compound; symmetry; system; functional; result
Ti4SnSiC2; P-6m2; +0.5% uniaxial strain along [11-20]; DFT-r2SCAN; "unit-cell parameter a 3.112 Å; cell length c 13.22 Å; theoretical density 5.407 g/cm³; mean distance to the closest neighbouring atom 2.296 Å; minimum distance from Sn to its nearest neighbors 2.948 Å; maximum first-shell Sn–neighbour separation r_max 3.127 Å"
Mo16AgAu; C2/m; +0.8% uniaxial strain along [100]; DFT-r2SCAN; "unit-cell parameter a 10.10 Å; b-axis length 9.463 Å; cell length c 6.329 Å; theoretical density 10.66 g/cm³; mean distance to the closest neighbouring atom 2.674 Å; minimum distance from Ag to its nearest neighbors 2.817 Å"
SrLaAgZn; Pm; Pm order with 75% unlike pairs; DFT-r2SCAN; "unit-cell parameter a 4.204 Å; b-axis length 4.881 Å; cell length c 6.188 Å; theoretical density 5.624 g/cm³; mean distance to the closest neighbouring atom 3.048 Å"
PdCo2RhO6; R3; R3 order with 25% unlike pairs; DFT-PBEsol; "unit-cell parameter a 4.941 Å; cell length c 13.55 Å; theoretical density 7.360 g/cm³; mean distance to the closest neighbouring atom 1.917 Å"